Compound  Symmetry  Theory  Remark  ΔEf [eV atom⁻¹]  experiment
W3Nb  Pm-3m  r²SCAN  -  0.54  -
YHf2Ta  Pmm2  PBE  -  0.22  -
TaWSSe3  P3m1  rev-vdW-DF2  -  -0.77  -
Fe4Ni2Ge5  C2/m  PBE  -  -0.14  -
SnCd2Zn3O6  P3m1  r²SCAN  doubtful: it includes the strain energy of another functional's geometry  -1.30  -
ZrVN2  P-6m2  r2SCAN+rVV10  doubtful: it includes the strain energy of another functional's geometry  -1.49  -
W2VGe2Si4  C2/m  MS2  doubtful: it includes the strain energy of another functional's geometry  -0.19  -
BiVO4  Cmmm  PBEsol  doubtful: it includes the strain energy of another functional's geometry  -1.74  -
GeSb2Te4  I-4m2  PBE  doubtful: it includes the strain energy of another functional's geometry  0.01  GeSb2Te4 (layered tetradymite-like, R-3m): formation enthalpy -79.14 kJ/mol, or -0.1172 eV/atom (298 K, silver-saturated, extrapolated from 455-505 K, EMF of galvanic cells)
Cd6S3Se2Te  Cm  PBEsol  -  -0.54  -
rock-salt TaC  Fm-3m  SCAN  doubtful: it includes the strain energy of another functional's geometry  -0.64  formation enthalpy -143.6 kJ/mol (298 K)
TaMo3N4  C2/m  revPBE+SOC  doubtful: it includes the strain energy of another functional's geometry  -0.36  -
Sn2GeSiO8  C2  MACE-MPA-0 (machine-learned potential)  -  -1.93  -
Mg2Mn2B  Cmcm  PBE  -  0.06  -
InGaAs2  P1  PBE+D3  doubtful: it includes the strain energy of another functional's geometry  -0.28  -
WAs  P63mc  PBEsol  -  0.41  -
SiO2  I41/amd  vdW-DF  -  -2.51  SiO2 (phase not stated): formation enthalpy -911 kJ/mol (298 K, crystalline)
Mn2Ir3Ni3  P4mm  PBEsol  -  -0.10  -
VGeSn  Fdd2  PBEsol  -  -0.02  -
SbGa4As5  I-4  PBEsol  -  -0.10  -
CsRb3V2F12  P-4m2  PBE+U  -  -3.18  -
Zr3TiN4  R-3m  LDA  -  -2.38  -
Fe2CoNi9  Cmmm  MACE-MPA-0 (machine-learned potential)  -  -0.05  -
PrBiSe2Cl2  P4mm  SevenNet-0+D3(BJ) (machine-learned potential)  -  -1.48  -
Ge2Si  Pmn21  SevenNet-l3i5 (machine-learned potential)  -  0.01  -
Co7Ge2Si2  P3m1  SevenNet-l3i5 (machine-learned potential)  -  -0.24  -
VNiZn  Imm2  PBEsol  -  -0.07  -
MgSn5O6  Cm  PBE+D3(BJ)  -  -1.52  -
CoPdB  Fmmm  PET-OMat-S (machine-learned potential)  -  -0.01  -
MgGeO2  Cmc21  rev-vdW-DF2  -  -1.91  -
TiNi3Si3Ge  Pm  TPSS  doubtful: it includes the strain energy of another functional's geometry  -0.36  -
SrRuO3  Cmcm  SevenNet-0 (machine-learned potential)  -  -1.77  -